First-principles data

According to DFT (r2SCAN), B substituting for C (site 2 of 2) in Ti4C3O (Cmmm) (1 in 12) has a D(E) averaged from about 0.4 eV below to about 0.4 eV above E_F of 0.305 states/eV per atom. At the r2SCAN-L level, LaScB2O6 (R-3) shows a calculated largest eigenvalue gap in the neighborhood of the Fermi level of 4.741 eV and a calculated HOMO-LUMO energy gap ΔE_HL of 4.741 eV. At the r2SCAN+SOC level, Pt5Ag3 (C2/m) shows a D(E) averaged from about 0.4 eV below to about 0.4 eV above E_F of 0.811 states/eV per atom. According to hybrid DFT (HSE06), wolframite-type magnesium molybdate (P2/c) has a unit cell dimension a of 4.691 Å, a length of lattice vector b of 5.699 Å, a lattice parameter c of 4.871 Å, a calculated density of 4.699 g/cm3, an average distance from each atom to its closest neighbor of 1.843 Å and an angle β between the conventional lattice vectors a and c of 89.84 °. At the HISS level, LiMnF4 (001) (P21/c) (thickness t = 13.1 Å) shows a conduction band minimum below the vacuum level of 4.46 eV. According to DFT (r2SCAN), a neutral Si-on-Au antisite (4-fold site) in Y3Au4Si4 (Immm) (33-atom cell) has a D(E) averaged from about 0.4 eV below to about 0.4 eV above E_F of 0.304 states/eV per atom. According to hybrid DFT (HSE06), Zn substituting for Co (Zn_Co) in Mn6IrCo (P-6m2) (1 in every 6 substituted) has a D(E) averaged from about 0.4 eV below to about 0.4 eV above E_F of 0.663 states/eV per atom. At the SCAN level, CaMg4Sn3 (P4/mmm) shows a D(E) averaged from about 0.4 eV below to about 0.4 eV above E_F of 0.224 states/eV per atom. According to r2SCAN+D4, MgCuP (110) (F-43m) (thickness t = 10.2 Å) has a conduction band minimum below the vacuum level of 3.28 eV. At the r2SCAN+D3(BJ)-ATM level, P substituting for O (P_O) (next to 4 Sc) in scandium dioxide (ScO2) (C2/m) (1 in every 16 substituted) shows an energy of substitution of 5.07 eV. According to hybrid DFT (HSE06), a neutral Ge-on-Mo antisite (Ge_Mo) in WMoGeSi3 (P4/mmm) (48-atom supercell) has a D(E) averaged from about 0.4 eV below to about 0.4 eV above E_F of 0.144 states/eV per atom. According to HISS, the neutral O self-interstitial (O_i) in RuIrO4 (Cmmm) (24-atom supercell) has a D(E) averaged from about 0.4 eV below to about 0.4 eV above E_F of 0.236 states/eV per atom. According to WC, Sc4CoNi3 (P4/mmm) has a D(E) averaged from about 0.2 eV below to about 0.2 eV above E_F of 0.643 states/eV per atom, a spin polarisation near the Fermi level of 2.47 % and a maximum spin magnetic moment on a single atom of 0.409 Bohr magnetons. According to DFT-PBEsol, HfZrAg (P4/mmm) has a cell volume per atom of 20.2 A^3/atom. According to DFT (r2SCAN), Au substituting for Hg (Au_Hg) in LiHg2TlS4 (I-42m) (1 in every 8 substituted) (remark: doubtful) has a net μ_spin per cell of 0.333 Bohr magnetons and a maximum spin magnetic moment on a single atom of 0.090 Bohr magnetons. According to DFT-PBEsol, Fe substituting for Cr (Fe_Cr) in CrRh3 (Pm-3m) (1 in every 8 substituted) has an energy of substitution of 0.23 eV. At the DFT-PBEsol level, a neutral Al-on-Mo antisite (Al_Mo) (next to 4 Al, 2 Cu and 8 Mo) in Mo5CuAl2 (P-4m2) (pure-element reservoirs, 32-atom supercell) shows an E_form of -0.71 eV. At the HSEsol level, TaPd5Zn4 (P4/mmm) shows a D(E) averaged from about 0.2 eV below to about 0.2 eV above E_F of 0.275 states/eV per atom. According to PBEsol+DMFT, a neutral vacancy on the Pd sublattice (V_Pd) in PdAg2F5 (P-1) (32-atom supercell) has a largest local d moment surviving at long times in the paramagnet of 1.650 Bohr magnetons and a largest instantaneous d-shell magnetic moment of 1.753 Bohr magnetons. According to DFT-PBEsol, the neutral N interstitial (N_i) in Cu6Zn5Ge (P2/m) (24-atom supercell) has a D(E) averaged from about 0.4 eV below to about 0.4 eV above E_F of 0.252 states/eV per atom. At the hybrid DFT (HSE06) level, Te substituting for Sb (Te_Sb) in LaGaSbBi (C2221) (Te doping level: 10%) shows a calculated HOMO-LUMO energy gap ΔE_HL of 0.000 eV. According to DFT-PBEsol, Ru substituting for Pd (next to 6 Ge, 2 Ni and 2 Pt) in PtPd2Ni5Ge8 (Pm) (1 in 4) has a D(E) averaged from about 0.4 eV below to about 0.4 eV above E_F of 0.315 states/eV per atom. According to PET-OMat-S (machine-learned potential), the (11-20) surface of Ta2W3Mo4 (P-3m1) (6.7 Å film) has a surface energy of 2.96 J m-2. According to GAM, a neutral vacancy on the N sublattice (V_N) in LaNi2GeN (C2/c) (pure-element reservoirs, 30-atom supercell) (remark: doubtful: it includes the strain energy of another functional's geometry) has an E_form of 0.30 eV.